crystal; space group; system; theory; remark; result
Cu at the coincidence interface of Rh(111) with Ti(0001); -; one solute atom per 1.00 nm², matched at 16:13 surface cells, rotated by 13.9°, Ti strained by 1.6% and 1.6%; RPBE; "not checked against measurements; an idealized interface, with no sites tried inside the Ti; a lower structure may exist"; segregation energy at the most stable site, relative to a substitutional site in bulk Rh (negative = favorable segregation) -0.21 eV
atomic oxygen adsorbed on the Al–Rh-terminated (110) surface of RhAl; -; 1.3 O atoms per nm², energetically preferred site; rev-vdW-DF2; -; "ν_min(O) (lowest of 3 modes, fixed host) 158 cm-1; frequency ν of the second stiffest of the three localized O modes with the host held fixed 441 cm-1; ν_max(O) (highest of 3 modes, fixed host) 529 cm-1"
ZrSSe/ZrS₂ van der Waals bilayer in AbC CbA stacking, upper ZrSSe layer with Se facing ZrS₂, S facing vacuum and Zr in between; -; stacking listed bottom to top, anions in uppercase, layers strained to a common in-plane lattice constant; HSE06-D3(BJ) on r²SCAN+rVV10 geometries; "not checked against measurements; sensitive to the layer spacing, which this method didn't relax"; energy measured from that of the AbC AcB stacking sequence 105.91 meV per unit cell
gas-phase dissociative electron attachment e⁻ + Mg(NH2)(NHtBu) → Mg(NHtBu) + NH2⁻; -; -; PBE0-D3(BJ)//ωB97X-D3(BJ); not checked against measurements; thermodynamic threshold (T = 0 K) 2.85 eV
clean rutile TiO₂(110); -; ordered monolayer of the thiol C6H6S (R-SH → RS* + H*, R = phenyl, H* on a surface anion); optB88-vdW on rev-vdW-DF2 geometries; "not checked against measurements; sensitive to the slab's thickness; a small difference, which magnifies errors; at one density or more, protons moved, so the layer isn't quite the equation's product"; incremental reaction energy per added molecule (2.61 → 3.49 nm⁻², negative if exothermic) -1.1 eV
single Ti atom adsorbed on Ru(0001) at a biaxial strain of −1.5%; -; -; RPBE; not checked against measurements; minimum activation energy for surface diffusion by hopping 0.350 eV
amorphous GaZnO_x (Ga/Zn = 2/1); -; "Ga atom (with a share of the trapped electrons; neighbours O at 1.85, 1.92 and 2.05 Å; nearest metal Zn at 2.43 Å; 1.71 Å from the defect) at an O vacancy (charge 0; the missing O was bonded to 2 Ga and 1 Zn; nearest metals Ga at 1.7 Å, Zn at 1.7 Å, Ga at 2.4 Å, Ga at 3.2 Å and Ga at 3.5 Å)"; LAK ΔSCF on r²SCAN geometries; "not checked against measurements; a learned potential made the glass"; ΔEB(Ga 2p) with respect to the pristine-film Ga average -0.52 eV
amorphous InGaZnO₄ surface with 6.9 OH groups per nm²; -; band of the symmetric C-H stretch of CH3 bonded to Sn (3 modes per cell) at the reacting site before the step O-SnMe3* + H2O → O-SnMe2(OH)* + CH4 (earlier: SnMe4 binds at O-H and loses Me as CH4), supercell cross-section 1.2 nm²; r²SCAN+rVV10; "not checked against measurements; one small patch, and a learned potential made the glass"; infrared intensity per cell for polarization perpendicular to the surface 7.3 km/mol
substrate-free ZrO₂ film with a thickness of 6 cation layers, cut parallel to the (111) plane of the polar Pca21 crystal; -; Ps ∥ c, OH⁻-covered positive face and H⁺-covered negative face (1 each), 1 Sr on Zr and 1 V_O per 46 Å² cell, dopants in the surface cation layer under the OH⁻; PBEsol on r²SCAN+rVV10 geometries; "not checked against measurements; includes a lasting rearrangement of the host; sensitive to the arrangement of H"; change in E_vac(positive polar face) − E_vac(negative polar face) due to doping -0.83 eV
bare α-quartz SiO2(0001), closed by siloxane bridges; -; reaction SiMe3(NMe2) → SiMe3* + NMe2* (dissociative adsorption), periodic surface cell, 1.44 nm²; ωB97M-V//r²SCAN+rVV10; "r2SCAN+rVV10 missed its lab check on barriers; another bond may react more easily; may be largely strain"; activation energy of the reverse reaction 0.07 eV
monoclinic ZrO₂; P2₁/c, #14; hafnium atom occupying a zirconium lattice site complexed with a titanium atom occupying a zirconium lattice site, charge -2, spin 1, about C1 symmetry, nucleus: Zr with 7 O at 1.98 to 2.32 Å, 3.93 Å from the atom with the most spin; r²SCAN on HSE06 geometries; -; net unpaired spin inside the atomic Voronoi polyhedron 0.025 electrons
a-InGaZnO (In:Ga:Zn = 2:3:1); -; "In atom (bonded to 5 O; 3.64 Å from the defect) at an O vacancy (charge 0; the missing O was bonded to 2 In, 1 Ga and 1 Zn; nearest metals Zn at 1.6 Å, Ga at 1.7 Å, In at 2.4 Å, In at 2.6 Å and In at 3.5 Å)"; LAK on r²SCAN geometries; "such values missed their lab check, which had only other elements; a learned potential made the glass"; ¹¹⁵In quadrupolar coupling constant C_Q -107 MHz
alpha-SnO; P4/nmm; F on O's site next to K on Sn's site, charge 0, atom: K with 1 F at 2.53 Å and 3 O at 2.59 to 2.64 Å, part of the defect; r²SCAN ΔSCF; such values missed their lab check, which had only other elements; "K 2p core-level binding energy shift relative to substitutional K on the Sn site in charge state -1 0.31 eV; K 2p initial-state CLS vs. K_Sn (q = -1) 0.27 eV; final-state component of the K 2p CLS (vs. K_Sn with q = -1) 0.04 eV"
WSe₂; -; W PKA, polytype 2H, knock-on atom with 6 bonds to Se, 150-atom box at 0 K, r2SCAN+rVV10 cell parameters, knock-on direction roughly 3° from [0001] and 48° away from heading toward a bonded neighbor, Se atom 4.9 Å ahead lying 0.2 Å off the launch axis, initial kinetic energy 17.2 eV, one simulation; PBEsol on r²SCAN geometries; not checked against measurements; excess potential energy ΔE_pot over the pristine lattice at the trajectory's highest-energy snapshot 13.27 eV
[Sn(C₆H₄O₂)(OH)₃(H₂O)]− in water; -; "octahedral, singlet, ligand bound by 2 phenolic O; ligand, in any protonation state: catecholate"; ωB97M-V/SMD//B3LYP-D4 with no outer waters; -; "Wiberg bond order from tin to the ligand's phenolic O 0.47; smallest Sn–O(hydroxide) Wiberg bond index (WBI) 0.57; maximum Sn–OH Wiberg bond index 0.59; Sn–O(water) Wiberg bond order 0.21"
the gas-phase protolysis MoO2Br2 + PH3 → MoO2(PH2)Br + HBr; -; -; ωB97M-V//ωB97X-D3(BJ); this method missed its lab check on activation energies; Δ‡H at 298 K (singlet PES, referenced to separated reactants) 121.6 kJ mol⁻¹
a single Al adatom at a B step (with a triangular microfacet), with Ni in every second site of its edge, of Al(111); -; -; transition-state theory on r²SCAN+rVV10; "this method missed its lab check on barriers; the adatom is metastable, as it's lower once it enters or rearranges the surface; a lower route may have been missed; probably depends on the cell's size; the clean slab's structure differs between functionals; the added element's arrangement is assumed"; "step-down hop rate per path at 25 °C 2.4e+09 s⁻¹; step-down hop rate per path at 100 °C 1e+10 s⁻¹; step-down hop rate per path at 250 °C 5.5e+10 s⁻¹; step-down hop rate per path at 400 °C 1.4e+11 s⁻¹"
cubic Y₂O₃; Ia3̄, #206; zirconium atom occupying an yttrium lattice site complexed with the oxygen self-interstitial, charge 0, spin 1/2, on the Y site with 6 O at a mean 2.28 Å, about C1 symmetry, nucleus: Y with 7 O at 2.23 to 2.52 Å, 2.52 Å from the atom with the most spin; DD-PBE0 on HSE06 geometries; this charge is never the stable one; net unpaired spin inside the atomic Voronoi polyhedron 0.005 electrons
inward diffusion of B at the Si-terminated NiSi2(111) surface; -; 2.0 B atoms/nm², from its most stable site on the surface to that up to 2.58 Å deep; r²SCAN+rVV10 + harmonic transition-state theory on rescaled rev-vdW-DF2 geometries and vibrations; "not checked against measurements; a lower route may have been missed; rough, as the saddle is mainly a motion of other atoms; the saddle leads to a state with a displaced host atom"; "log10 of the rate coefficient in 1/s at 200 °C 0.7; log10 of the rate coefficient in 1/s at 300 °C 2.9; log10 of the rate coefficient in 1/s at 400 °C 4.4"
amorphous GaZnO_x (Ga/Zn = 1/1); -; "O atom (bonded to 2 Ga and 2 Zn; 2.65 Å from the defect) at interstitial H (charge +1; as a hydroxyl; nearest metals Ga at 2.4 Å, Zn at 2.6 Å, Zn at 2.6 Å, Ga at 2.6 Å and Zn at 2.7 Å)"; r²SCAN; "not checked against measurements; a learned potential made the glass; without the cell's charged background, about 0.2 eV higher per unit of positive charge; with the core hole its sign may differ"; "initial-state O 1s binding energy relative to the average for oxygen in the defect-free film 0.61 eV; defect-induced initial-state shift in the O 1s binding energy of the same atom 0.01 eV"
the aqueous cleavage of the Si-O bond of Si(OSiH3)(CH3)2-OSiH3 (a cluster model of a low-k organosilicate) by H2F3⁻; -; 3 further explicit waters, etchant at 1 mol/L, an alternative to the lowest path found, associative path; r²SCAN-D4/SMD//B3LYP-D4; this method missed its lab check; overall free-energy barrier ΔG‡ (25 °C, largest climb from the reactants or any earlier minimum) 72.0 kJ mol⁻¹
amorphous Ga₂O₃; -; "19 O atoms (those within 4 Å of the defect) at an O vacancy holding two H (charge 0; as two H on metals; the missing O was bonded to 3 Ga; nearest metals Ga at 1.9 Å, Ga at 2.2 Å, Ga at 2.6 Å, Ga at 2.7 Å and Ga at 2.9 Å)"; r²SCAN; "not checked against measurements; a learned potential made the glass"; mean O 1s binding energy shift in the initial-state approximation, relative to the same atoms without the defect -0.01 eV
clean adatom/rest-atom reconstructed Si(111)-(2×2) after uptake of 7.8 HCl/nm²; -; removal of one surface atom as SiCl2(g), 1.53 nm^2 surface supercell; r²SCAN+rVV10; "not checked against measurements; a rebuilt layer, which a real surface needn't reach; an upper bound"; ΔE_rem (minimum over sites found, any ligands supplied by the surface) 1.74 eV
W substituting for Al at the Σ5 (210)[001] symmetric tilt grain boundary in CsCl-type RuAl; -; 0.84 solute atoms per nm²; r²SCAN; the solute's site lies off the boundary plane; "shortest tungsten-ruthenium distance 2.56 angstrom; shortest tungsten-aluminum distance 2.86 angstrom; GB expansion along the plane normal, referenced to the clean GB 0.02 angstrom"
adsorbate-free wurtzite-structure ZnO(101̄0); -; ordered monolayer of the carboxylic acid C12H24O3 (R-COOH → RCOO* + H*, R = 11-hydroxyundecyl, H* on a surface anion), 3.98 molecules per square nanometre, with 2 in the computational cell; BEEF-vdW on rev-vdW-DF2 geometries; not checked against measurements; energy of reaction per attached molecule starting from the unfunctionalised substrate and the gas (negative if downhill) -2.46 eV
gas-phase reaction Hf(N(CH3)2)3Cp + cyclo[OSiH2OSiH2] → Hf(OSiH2OSiH2(cyclo[CHCHCHCHCH]))(N(CH3)2)3; -; "second reactant: a molecular model of a siloxane ring of two Si; surface modeled: silica"; ωB97M-V on a saddle from the learned potential OrbMol-v2; "not checked against measurements; DFT didn't confirm this saddle"; singlet transition-state energy without ZPE relative to the free reactants 47.0 kJ mol⁻¹
amorphous GaZnO_x (Ga/Zn = 1/2); -; "Zn atom (bonded to 4 O; to 5 O without the defect; 2.96 Å from the defect) at interstitial H (charge -1; as H on metal; nearest metals Zn at 1.7 Å, Ga at 1.7 Å, Zn at 2.7 Å, Zn at 3.0 Å and Zn at 3.1 Å)"; r²SCAN; "not checked against measurements; a learned potential made the glass; usually not the lowest form at this charge; without the cell's charged background, about 0.2 eV higher per unit of positive charge; with the core hole its sign may differ"; "initial-state Zn 1s binding energy relative to the average for zinc in the defect-free film 0.00 eV; defect-induced initial-state shift in the Zn 1s binding energy of the same atom 0.11 eV"
O/Ni₂Al₃(101̄1) adlayer system with atomic O on the Al termination; -; cell cross-section 1.21 nm^2; r²SCAN+rVV10//rev-vdW-DF2; "not checked against measurements; the surface itself rearranges; lies above a mixture of thinner and denser layers in rev-vdW-DF2; may be far too high, as forms that rebuild the surface were set aside"; E_form per adsorbate (mean, 14.1 nm⁻², O₂(g) reference) -4.49 eV
aqueous [WCl(OH)5]²⁻; -; octahedral, triplet; ωB97M-V/SMD//B3LYP-D4 with no outer waters; -; "E(HOMO) -6.491 eV; E_LUMO (possibly a diffuse state) 0.817 eV; solvation free energy (continuum model) -881.9 kJ mol⁻¹; μ (center-of-mass origin) 6.12 D"
zincblende GaAs; -; nitrogen interstitial, overall spin moment 0 μB when the defect charge is +1, 1 μB when it is 0, metastable arrangement when it is +1; DD-r²SCAN; one charge would lose its carrier to a band; "generalised configuration coordinate offset ΔQ between the +1 and 0 charge states 1.13 amu^½ Å; largest single-atom relaxation between charge states +1 and 0 0.04 angstrom"
α-GaN; -; germanium atom occupying a gallium lattice site complexed with a manganese atom occupying a gallium lattice site, total magnetic moment 4 μB for q = +1 and 5 μB for q = 0; HSE06; such values missed their lab check; "ΔE_rel at q = +1, initial geometry q = 0 0.65 eV; Huang–Rhys S of the final charge state +1 after a vertical transition at the geometry of charge state 0 11; effective mode energy in charge state +1, one-dimensional +1/0 configuration coordinate 53 meV; ΔE_rel at q = 0, initial geometry q = +1 0.73 eV; Huang–Rhys S of the final charge state 0 after a vertical transition at the geometry of charge state +1 13; effective mode energy in charge state 0, one-dimensional +1/0 configuration coordinate 52 meV"
gas-phase dissociation SbMe2(OSiMe3) → SbMe2 + OSiMe3; -; -; ωB97M-V//ωB97X-D3(BJ); not checked against measurements; bond cleavage energy at 0 K 3.69 eV